Calculated properties

| crystal | space group | case | method | remark | result |
|---|---|---|---|---|---|
| Li2PbF6 | P-31m | - | mTASK | doubtful | mh* (harmonic average over directions) 6.144 m_e |
| Ag2GaSbSe4 | Cmme, No. 67 | - | PBEsol | - | electronic DOS in a window of about ±0.4 eV centered on the Fermi energy 0.295 states/eV per atom |
| Na2LaRuO6 | Fm-3m | - | PBEsol | - | average volume per atom 14.7 Å^3/atom |
| K3AlF6 (potassium hexafluoroaluminate) | I4/mmm, No. 139 | - | PET-MAD-S 1.6 (machine-learned potential) | without LO-TO splitting | highest-frequency Γ mode without LO–TO splitting 635 cm⁻¹ |
| Rb2N2F | C2/m, No. 12 | - | PET-MAD-S 1.6 (machine-learned potential) | - | average volume per atom 21.5 Å^3/atom |
| beta-germanium nitride | - | +3% (11-20) biaxial strain | HSE06 | - | calculated band gap Eg 3.32 eV |
| Ag2CdSiSTe3 | P1, No. 1 | ordered, space group P1, 67% unlike pairs | PET-MAD-S 1.6 (machine-learned potential) | - | average volume per atom 29.0 Å^3/atom |
| Cr8Pt | I4/mmm | on the lattice of V8Pt | r2SCAN | - | incompressibility 148 GPa |